First-principles data

Fe$_3$Cu$_2$Co$_2$ (space group C2/m), fixed Ru$_3$Cu$_2$Co$_2$ cell by PBEsol -> net spin moment 1.58 μB per atom
Ga2CrTeO8 (space group Cmmm, orthorhombic), (001)-plane biaxial strain: -1.2% by SevenNet-0 (machine-learned potential) -> cell volume per atom 10.6 Å³ per atom
Cd$_3$Zn$_3$SeTe$_5$ (space group P2/m), at a pressure of 4.5 GPa by PBEsol -> D(E) averaged from about 0.4 eV below to about 0.4 eV above E$_F$ 0.362 states/eV per atom
Sc$_3$Ga (space group P6$_3$/mmc) by PBEsol -> cell volume per atom 20.2 Å³ per atom
NiCu2 (space group Cmcm) by MACE-MPA-0 (machine-learned potential) -> cell volume per atom 11.6 Å³ per atom
RuNiPt$_5$Al (space group Pmm2) by PBEsol -> cell volume per atom 14.1 Å³ per atom
InGa$_5$Al$_2$As$_8$ (space group C2) by SevenNet-0 (machine-learned potential) -> cell volume per atom 24.4 Å³ per atom
RbAgHgTe2 (space group I-4m2) by PET-OMAD-S (machine-learned potential) -> second-order elastic constant C$_{11}$ 46.71 GPa, second-order elastic constant C$_{12}$ 10.64 GPa, second-order elastic constant C$_{13}$ 14.49 GPa, second-order elastic constant C$_{33}$ 31.85 GPa, second-order elastic constant C$_{44}$ -0.25 GPa
CH$_3$SiNO (space group Pnma), fixed CH$_3$GeNO cell by r2SCAN+D3(BJ) (remark: doubtful) -> directional harmonic mean hole mass ⟨1/m$_h$*⟩⁻¹ 2.962 m_0
GeBi$_4$S$_7$ (space group Cm) by rev-vdW-DF2 -> directional harmonic mean hole mass ⟨1/m$_h$*⟩⁻¹ 0.521 m_0
Ta$_3$NbMo$_2$ (space group I4/mmm), I4/mmm ordering, 56% unlike pairs by TM -> cell volume per atom 17.0 Å³ per atom
SnGa4S7 (space group Pc), -2% biaxial strain in the (001) plane by r²SCAN (remark: doubtful) -> m$_e$* 0.57 m_0
GeH$_3$Br (space group Cmc2$_1$) by LDA -> cell volume per atom 14.9 Å³ per atom
Al$_3$P$_2$As (space group C2/m), Immm-type ordering by PET-MAD-S 1.6 (machine-learned potential) -> cell volume per atom 16.9 Å³ per atom
HfNb3N2 (space group P4mm), on the lattice of HfW3N2 by r²SCAN -> avg. NN distance r$_{NN}$ 2.181 angstrom, mean first-shell distance at the Nb site 2.201 angstrom
Ag$_2$TeBr$_6$ (space group R-3), R3 ordering, 33% unlike pairs by r2SCAN+D3(BJ) -> cell volume per atom 27.2 Å³ per atom